Calculated properties

| Crystal | Space group | Method | r2SCAN logarithmically averaged phonon energy ħω_log [meV] | Intrinsic London penetration depth calculated with r²SCAN [nm] | Clean-limit coherence length (r2SCAN) [nm] | r2SCAN superconducting gap anisotropy on the Fermi surface [%] | Twice the first moment of the Eliashberg function α²F(ω) in r2SCAN [meV²] |
|---|---|---|---|---|---|---|---|
| PtCuBe2 | Fm-3m, cubic | r2SCAN meta-GGA | 16.6 | 27 | 735 | 29 | 430 |